Calculated properties

1. Mg2B24C(110) surface [No. 118], outermost layer half a plane of B, subsurface 2 B, from the bulk band edges: DFT (r2SCAN) ionization potential 6.5 eV
2. wurtz-stannite CdLi2SiS4, self-localized electron: DFT (r2SCAN) (remark: no self-trapped carrier was found) trapping energy 0.00 eV
3. ZnCu2SiTeS3 [No. 8], promethium-for-copper substitution (Pm_Cu): r²SCAN with HSE06 band edges (remark: further charges may be stable; 4f levels left out) transition level above valence band (+2/+1) 1.06 eV, transition level below conduction band (+2/+1) 0.79 eV, transition level above valence band (+1/0) 1.57 eV, transition level below conduction band (+1/0) 0.28 eV
4. C [Fd-3m], B migration by the vacancy mechanism, diamond-cubic, on C's site, paired with a vacancy of C, charge -2, unpaired electrons: 1: hybrid DFT (HSE06) migration barrier (in all three dimensions) 3.72 eV, top of the highest hop in which the guest moves 1.00 eV